DFT results

interstitial F at the coincidence interface of B20 CoSi(001) with TiN(001), one solute atom per 0.77 nm², matched at 4:9 surface cells, rotated by 0°, TiN strained by -2.4% and -2.4% / r2SCAN (remark: not checked against measurements; an idealized interface, with no sites tried inside the TiN; r2SCAN probably overstates its magnetism; may not be fully relaxed; the host has moments that may be an artifact; the interface was relaxed in a higher electronic state) / E_seg at the most stable site, relative to a bulk CoSi interstitial site (negative = bound) -4.61 eV